DFT results

We ran DFT (r2SCAN) on orthorhombic ScNiO3 (Pnma) (spins ferromagnetic) and found that its volume is 9.6 Å³/atom.